Calculated properties

At the r2SCAN+D3(BJ) level, monoclinic Al$_{3}$InSe$_{8}$ (Cm, no. 8) (remark: doubtful: the cell and its end members may not have kept one structure) shows an energy of mixing from InSe2 and AlSe2 in the C2/m structure of 18.87 meV/atom.